Crystal  Space group  Theory  Resistivity at 300 K (a) [μΩ cm]  Resistivity at 300 K (c) [μΩ cm]
Mo5As4  I4/m  DFT-r2SCAN  83  24